Calculated properties

Crystal  System  Functional  Remark  Result
C in place of one Si atom 2.1 Å below the Sc-terminated ScSi(010) surface  axes c < a < b  rev-vdW-DF2  -  perpendicular height of carbon measured from the outermost atoms of the clean surface -2.32 Å; distance of C from the ideal lattice position 0.36 Å; closest carbon–silicon contact distance 2.06 Å; closest carbon–scandium contact distance 2.37 Å; net charge on carbon (Bader partitioning) -1.95 e; maximum host-atom displacement Δr_max 0.43 Å
C-doped stepped Mo(321) (one dopant atom on the Mo site 2.3 Å below the surface)  off-site relaxation of C  rev-vdW-DF2  a host atom moved far off its site  perpendicular height of carbon measured from the outermost atoms of the clean surface -3.28 Å; distance of C from the ideal lattice position 1.16 Å; closest carbon–molybdenum contact distance 2.06 Å; net charge on carbon (Bader partitioning) -1.31 e; maximum host-atom displacement Δr_max 1.42 Å
C substituting for one Si atom at a depth of 5.0 Å in Si/Ti-terminated TiSi(210)  axes b < c < a  rev-vdW-DF2  -  perpendicular height of carbon measured from the outermost atoms of the clean surface -5.01 Å; distance of C from the ideal lattice position 0.09 Å; closest carbon–silicon contact distance 2.28 Å; closest carbon–titanium contact distance 2.32 Å; net charge on carbon (Bader partitioning) -1.66 e; maximum host-atom displacement Δr_max 0.24 Å
CuAl2(001) (θ phase, Al termination) with C on one top-plane Al site  off-site relaxation of C  rev-vdW-DF2  -  perpendicular height of carbon measured from the outermost atoms of the clean surface -0.32 Å; distance of C from the ideal lattice position 2.08 Å; closest carbon–aluminum contact distance 1.92 Å; closest carbon–copper contact distance 2.18 Å; net charge on carbon (Bader partitioning) -2.27 e; maximum host-atom displacement Δr_max 0.49 Å
C in place of one Rh atom 1.2 Å below the Rh(110) surface  C relaxes off the site  rev-vdW-DF2  -  perpendicular height of carbon measured from the outermost atoms of the clean surface 0.14 Å; distance of C from the ideal lattice position 1.35 Å; closest carbon–rhodium contact distance 2.01 Å; net charge on carbon (Bader partitioning) -0.43 e; maximum host-atom displacement Δr_max 0.37 Å
C substituting for one Si atom at a depth of 1.6 Å in Ni/Si-terminated NiSi(010)  lattice constants ordered b < a < c  rev-vdW-DF2  metastable, as a structure with a displaced host atom lies lower  perpendicular height of carbon measured from the outermost atoms of the clean surface -1.74 Å; distance of C from the ideal lattice position 0.29 Å; closest carbon–nickel contact distance 1.86 Å; net charge on carbon (Bader partitioning) -0.71 e; maximum host-atom displacement Δr_max 0.68 Å
substitutional C impurity at a lattice site 2.3 Å beneath the (111) surface of Pd  off-site relaxation of C  rev-vdW-DF2  -  perpendicular height of carbon measured from the outermost atoms of the clean surface -0.95 Å; distance of C from the ideal lattice position 2.18 Å; closest carbon–palladium contact distance 1.94 Å; net charge on carbon (Bader partitioning) -0.22 e; maximum host-atom displacement Δr_max 0.26 Å
C-doped stepped Ru(10-15) (one dopant atom on the Ru site 0.8 Å below the surface)  off-site relaxation of C  rev-vdW-DF2  -  perpendicular height of carbon measured from the outermost atoms of the clean surface -1.15 Å; distance of C from the ideal lattice position 0.94 Å; closest carbon–ruthenium contact distance 2.05 Å; net charge on carbon (Bader partitioning) -0.67 e; maximum host-atom displacement Δr_max 0.64 Å